## gaseous POCl3, name: phosphoryl chloride
binary-encounter-Bethe (BEB) theory on Hartree-Fock orbitals with an ωB97M-V threshold results
remark: not checked against measurements
total EI cross section (12 eV): 0.0374 Å²
total EI cross section (15 eV): 0.775 Å²
total EI cross section (20 eV): 3.39 Å²
total EI cross section (30 eV): 7.50 Å²
total EI cross section (50 eV): 11.2 Å²
total EI cross section (70 eV): 12.1 Å²

## freestanding (001)-oriented monoclinic ZrO$_2$ (P21/c) thin film with a thickness of 6 cation layers, after adsorption of 2 HCl per 27 Å² on each of the two surfaces
r²SCAN+rVV10 results
remark: not checked against measurements
longitudinal surface stress along the 5.13 Å edge of the surface cell (negative if compressive): -3.80 N/m
in-plane surface stress normal to the 5.13 Å lattice vector (positive = tensile): -1.40 N/m
shear surface stress abs(f$_{12}$) (axis 1 along the 5.13 Å lattice vector): 1.13 N/m

## 2H-MoS2 (P63/mmc), Sn on Mo's site, with the pure elements as reservoirs
r²SCAN+rVV10 with HSE06 band edges results
remark: not checked against measurements
formation energy (E$_F$ = E$_g$/2): 4.92 eV
q minimizing the formation energy E$_f$(q) at E$_F$ = E$_g$/2 above the VBM: -1 e

## Zn(C$_2$H$_5$)(acac) on Mo(110), acac: acetylacetonate
detailed balance with unit sticking on optB88-vdW//rev-vdW-DF2 results
remark: the same calculation in rev-vdW-DF2 missed its lab check on binding energies; some starts fell apart, so it may be short-lived
log10 k$_{des}$ (s⁻¹) at 200 °C: -17.1
log10 k$_{des}$ (s⁻¹) at 300 °C: -10.7
log10 k$_{des}$ (s⁻¹) at 400 °C: -6.2

## non-crystalline In–Ga–Zn oxide with [In]:[Ga]:[Zn] = 4:2:3, O atom (neighbours Ga at 1.90 Å (which has 3 O), In at 2.07 Å (5 O), In at 2.33 Å (6 O), In at 2.40 Å (5 O); 2.42 Å from the defect) at an O vacancy (charge 0; the missing O was bonded to 2 In and 1 Ga; nearest metals Ga at 1.6 Å, In at 1.8 Å, In at 1.9 Å, In at 3.1 Å and Ga at 3.3 Å), broadening of 1 eV, energy axis shifted so the ZnO peak matches experiment
r²SCAN with half a core hole results
remark: such values missed their lab check; a learned potential made the glass
O K-edge XANES onset energy at σ = 0.25 Mb: 531.44 eV
O K-edge XAS intensity-weighted average energy (IWAE, 528–548 eV): 538.40 eV
O K-edge NEXAFS peak position (1st of 4): 533.1 eV
position of the 2nd of 4 oxygen K-edge absorption peaks: 536.8 eV
O K-edge XANES peak position (peak 3 of 4): 538.5 eV
O K-edge XANES peak energy (peak 4 of 4): 543.9 eV

## reaction HiPr-amd* → iPr-amd* + H* on Al/Ni-terminated NiAl(110), HiPr-amd: N,N'-diisopropylacetamidine, iPr-amd: N,N'-diisopropylacetamidinate
RPBE//rev-vdW-DF2 results
remark: not checked against measurements
reaction energy at infinite separation of the adsorbed species: 0.30 eV

## α-cristobalite SiO2(101) with 4.9 single silanols per nm², reaction O-AlEt2* + NH3 → O-AlEt(NH2)* + C2H6 (co-reactant's ligand exchange; following O-H* + AlEt3 → O-AlEt2* + C2H6; the grafted Al is bonded to one O and one OH of the surface), 1.63 nm² cell
ωB97M-V//r²SCAN+rVV10 results
remark: not checked against measurements
adsorption energy before reaction (negative if bound): -1.00 eV
E$_{rxn}$ (separated products vs. separated reactants): -0.47 eV
energy of the separated products relative to the separated reactants, at the best site found: -1.22 eV
reaction energy from separated reactants to adsorbed products, before desorption: -0.81 eV
energy required to desorb the gaseous product: 0.34 eV

## CH$_3$NHCHCH$_2$* on Ru(0001)
optB88-vdW//rev-vdW-DF2 results
remark: the same calculation in rev-vdW-DF2 missed its lab check on binding energies
adsorption Gibbs free energy ΔG$_{ads}$(T, p) at T = 200 °C and p = 10 Pa, harmonic approximation: -0.58 eV
adsorption Gibbs free energy ΔG$_{ads}$(T, p) at T = 300 °C and p = 10 Pa, harmonic approximation: -0.28 eV
adsorption Gibbs free energy ΔG$_{ads}$(T, p) at T = 400 °C and p = 10 Pa, harmonic approximation: 0.01 eV

## EtCOOH adsorbed on bare Si(100), with buckled dimers (p(2×2)), coverage 0.85 × 10¹⁴ cm⁻², molecular state
rev-vdW-DF2//r²SCAN+rVV10 results
remark: the same calculation in r2SCAN+rVV10 missed its lab check
E$_{ad}$ (negative values indicate attraction to the surface): -1.47 eV

## cyclo[CH(SiCl3)CHCHCHCH] adsorbed on Ni/Si-terminated NiSi(111)
rev-vdW-DF2 results
remark: this method missed its lab check on binding energies
adsorption Gibbs free energy ΔG$_{ads}$(T, p) at T = 200 °C and p = 10 Pa, harmonic approximation: -0.40 eV
adsorption Gibbs free energy ΔG$_{ads}$(T, p) at T = 300 °C and p = 10 Pa, harmonic approximation: -0.08 eV
adsorption Gibbs free energy ΔG$_{ads}$(T, p) at T = 400 °C and p = 10 Pa, harmonic approximation: 0.24 eV

## [Al(H$_3$SiO$_4$)(H$_2$O)$_5$]²⁺ + H$_3$SiO$_4$⁻ = [Al(H$_3$SiO$_4$)$_2$(H$_2$O)$_4$]⁺ + H$_2$O (aqueous), ligand, in any protonation state: silicate
DLPNO-CCSD(T)/CBS//B3LYP-D4 plus ωB97M-V/SMD solvation with no outer waters results
remark: the same calculation in ωB97M-V/SMD missed its lab check; the method's mean absolute error on like measurements is 9.5 log units
log10 of the association constant at 25 °C: 17.2

## the reaction chain-C6* → 2 CCC* on Al/Rh-terminated RhAl(110), chain-C6: a chain of bare carbon atoms
r²SCAN+rVV10//rev-vdW-DF2 results
remark: the same calculation in rev-vdW-DF2 missed its lab check; a much lower path may exist
forward barrier E$_a$,fwd, referenced to the adsorbed reactant: 2.13 eV

## pair of neutral Li and Cu atoms in vacuum, lowest-energy spin-unrestricted solution found
scalar-relativistic r²SCAN results
net number of unpaired electrons at 1.3 Å: 0.00
net number of unpaired electrons at 1.4 Å: 0.00
net number of unpaired electrons at 1.5 Å: 0.00
net number of unpaired electrons at 1.6 Å: 0.00
net number of unpaired electrons at 1.8 Å: 0.00

## a-InGaZnO$_4$ (cooling rate 3 K/ps), Ga atom (bonded to 4 O; 3.03 Å from the defect) (the lower in coupling of 2 such) at an O vacancy (charge +2; the missing O was bonded to 1 In, 1 Ga and 1 Zn; nearest metals Zn at 2.3 Å, Zn at 2.8 Å, Ga at 3.0 Å, Ga at 3.0 Å and In at 3.2 Å)
LAK on r²SCAN geometries results
remark: such values missed their lab check; a learned potential made the glass
gallium-71 quadrupolar coupling C_Q: 10.9 MHz

## amorphous In-Ga-Zn oxide (In:Ga:Zn = 5:1:6), Zn atom (bonded to 4 O; 2.80 Å from the defect) at interstitial H (charge -1; as a hydroxyl; nearest metals Zn at 2.3 Å, Zn at 2.4 Å, Zn at 2.8 Å, Zn at 2.8 Å and In at 2.8 Å)
DFT (r2SCAN) results
remark: not checked against measurements; a learned potential made the glass; it may ionize in a larger cell; metals trap two of the electrons, and in HSE06 such forms are almost never as stable as charge +1; includes a lasting rearrangement of the glass; without the cell's charged background, about 0.2 eV higher per unit of positive charge; with the core hole its sign may differ
initial-state contribution to the Zn 1s binding energy shift from the average over Zn atoms in the defect-free film: -0.01 eV
initial-state Zn 1s core-level shift (CLS) from the same atom's binding energy in the pristine structure: 0.03 eV

## clean W(110), surface W atom (bonded to 10 W, and to C and Pt of the adsorbate; 0.1 Å above the adsorbate-free surface's top heavy atom) beside reacted Pt(MeCp)Me3 (split into C8H13Pt (on W) and CH3 (on W)), adsorbed at an areal density of 0.88/nm²
RPBE ΔSCF on r²SCAN+rVV10 geometries results
remark: its lab check passed, but had no case like this; other products may be lower
binding energy E$_b$ of the tungsten 4f7/2 level with respect to the Fermi energy after calibration to one experimental line: 31.44 eV
XPS chemical shift of W 4f7/2 from the substrate component: 0.05 eV

## uncovered monoclinic HfO$_2$ (001), etch step *Hf + *OH + HBr(g) → *Hf-Br + H2O(g) (HBr turning OH into H2O; once the site has reacted with 1 HBr), 1.06 nm² slab cell
r²SCAN+rVV10 results
remark: not checked against measurements; a higher saddle may lie on the way; a lower path may exist; the reference surface relaxed to a lower form; the saddle covers only a later part of the step; the surface is metastable, as it has a lower form
activation energy E$_a$, referenced to the adsorbed state: 0.44 eV
E$_{TS}$ − E$_{separated}$ reactants: -0.24 eV
highest overall barrier between any state and a later state, with the desorption step counted: 0.53 eV

## HN(CH$_3$)$_2$_ads → N(CH$_3$)$_2$_ads + H_ads on silicon-terminated CoSi$_2$(111)
rev-vdW-DF2 results
remark: not checked against measurements
reaction energy at infinite separation of the adsorbed species: -0.05 eV

## formation of the CO⁺/FeBr(CO)$_3$⁻ ion pair in electron collisions with free FeBr(CO)$_4$ molecules
B2GP-PLYP-D3(BJ)//ωB97X-D3(BJ) results
remark: not checked against measurements; the double hybrid and the other functionals disagree; spin-contaminated
thermodynamic threshold energy at 0 K: 13.30 eV

## bond-breaking step that turns adsorbed Hf(NH$_2$)Cl$_3$ into adsorbed Hf(NH$_2$)Cl$_2$ plus chlorine adatom on Hf/N-terminated HfN(100)
rev-vdW-DF2 results
breaking Hf-Cl bond distance at the TS: 3.65 Å
TS imaginary mode frequency with a frozen slab (absolute value): 91 cm⁻¹
net atomic Bader charges summed over the adsorbate in the transition state: -1.09 e
change in forward activation energy on including zero-point energy: -0.03 eV

## an isolated pair of neutral Sc and Tl atoms, lowest electronic state found, relative to the separate atoms
scalar-relativistic r²SCAN results
remark: not checked against measurements; lacks spin-orbit coupling, which matters here
V(r = 1 Å): 181.5 eV
V(r = 1.1 Å): 120.4 eV
V(r = 1.2 Å): 81.16 eV
V(r = 1.3 Å): 55.21 eV
V(r = 1.4 Å): 37.70 eV
V(r = 1.5 Å): 25.80 eV

## clean Cu(111), reaction AlMe3 → C3H8Al* + H* (by C-H scission; AlMe3 = trimethylaluminium) at a full inhibitor layer of butanethiol (bound by BuSH → C4H9S* + ½ H2; 6.1 per nm²), 1.48 nm² supercell, gas pressure 10 Pa
transition-state theory on optB88-vdW//r²SCAN+rVV10 results
remark: not checked against measurements; a structure isn't fully relaxed; from a constrained structure, not a true saddle; includes a rearrangement of the surface; the inhibitors move aside, over an unknown barrier; with estimated vibrations
log10 of the surface reaction rate constant relative to the adsorbed state, k in s⁻¹, T = 250 °C: -18.8

## gaseous Ni(CO)3, name: tricarbonylnickel
ωB97M-V//ωB97X-D3(BJ) results
C 2p component of the MO hosting the attached electron after geometry relaxation of the anion: 65 %
O 2p component of the MO hosting the attached electron after geometry relaxation of the anion: 24 %
fraction of the relaxed anion's excess-electron orbital outside the occupied free-atom shells: 11 %
r$_{rms}$ of the extra electron's orbital in the relaxed anion: 2.3 Å

## a (100) superlattice of rutile TiO2 and ZrO2, 2 and 1 cation planes in turn, stress-free, space group Pnn2
DD-PBE0 on r²SCAN+rVV10 geometries results
remark: not checked against measurements; the rutile cell can't hold a distortion that may lower it
theoretical band gap: 3.6 eV

## elementary step CH2C(O)CHCCHCH* + * → CH2C(O)CHCCHC* + H* on Rh(111)
r²SCAN+rVV10//rev-vdW-DF2 results
remark: not checked against measurements; the slab's lower magnetic state isn't used
reaction energy at infinite separation of the adsorbed species: -0.02 eV

## gas-phase ligand exchange Ru(C2H5)Cp(CO)2 + BH3 → RuHCp(CO)2 + BH2CH2CH3
transition-state theory with Eckart tunneling on ωB97M-V//ωB97X-D3(BJ) results
remark: not checked against measurements; part of the path wasn't followed, so the barrier may be higher
log₁₀[k$_∞$(100 °C)/(cm³ molec⁻¹ s⁻¹)]: -24.2
log₁₀[k$_∞$(200 °C)/(cm³ molec⁻¹ s⁻¹)]: -22.0
log₁₀[k$_∞$(300 °C)/(cm³ molec⁻¹ s⁻¹)]: -20.5
log₁₀[k$_∞$(400 °C)/(cm³ molec⁻¹ s⁻¹)]: -19.4

## reaction ClOF(g) + e⁻ → ClF⁺(g) + O⁻(g) + e⁻
r²SCAN-D4//ωB97X-D3(BJ) results
remark: not checked against measurements
thermodynamic threshold energy at 0 K: 12.95 eV

## reaction Mo(s) + MoO2Cl2(g) → MoCl2(s) + MoO2(s)
RPBE//rev-vdW-DF2 results
remark: this method missed its lab check, putting depositions too far uphill
ZPE-uncorrected reaction energy (electronic energies only): -0.61 eV
ΔG$_{rxn}$ (200 °C, each gas at 1 bar): 0.58 eV
ΔG$_{rxn}$ (300 °C, each gas at 1 bar): 0.81 eV
ΔG$_{rxn}$ (400 °C, each gas at 1 bar): 1.04 eV

## gaseous GeH(NH2)3, name: triaminogermane
PBE0-D3(BJ)//ωB97X-D3(BJ) results
remark: not checked against measurements
vertical ionization potential: 8.92 eV
IP_ad: 8.37 eV

## 4H-carborundum, F–N defect pair ($\mathrm{F_{i}}$–$\mathrm{N_{C}}$), 4H polytype, charge +1, spin 1/2, on the quasi-cubic site of C, about Cs symmetry, nucleus: C with 4 Si at 1.88 to 1.92 Å, 3.12 Å from the atom with the most spin, mean of 2 alike
r²SCAN on HSE06 geometries results
remark: this charge is never the stable one; in a test radical the isotropic part was over 25% off the all-electron value
carbon-13 contact hyperfine coupling: 3.90 MHz
b(¹³C) (where A∥ = a + 2b): 1.63 MHz

## an adlayer of CH on Ir(111), 1.03 nm² cell
optB88-vdW//rev-vdW-DF2 results
average formation energy per adsorbate with respect to CH$_4$ and H$_2$ gases, 1.0 adsorbates/nm²: 0.49 eV
average formation energy per adsorbate with respect to CH$_4$ and H$_2$ gases, 3.9 adsorbates/nm²: 0.58 eV
average formation energy per adsorbate with respect to CH$_4$ and H$_2$ gases, 5.8 adsorbates/nm²: 0.66 eV
average formation energy per adsorbate with respect to CH$_4$ and H$_2$ gases, 7.8 adsorbates/nm²: 0.74 eV
average formation energy per adsorbate with respect to CH$_4$ and H$_2$ gases, 9.7 adsorbates/nm²: 0.83 eV
average formation energy per adsorbate with respect to CH$_4$ and H$_2$ gases, 11.6 adsorbates/nm²: 0.94 eV

## clean wurtzite ZnO(10$\bar{1}$0), surface O atom (bonded to 3 Zn; level with the surface's top heavy atom; one of 8 alike)
PBEsol ΔSCF on r²SCAN+rVV10 geometries results
O 1s XPS binding energy on the vacuum scale with single-line experimental calibration: 534.94 eV
XPS chemical shift of O 1s from the substrate component: -0.68 eV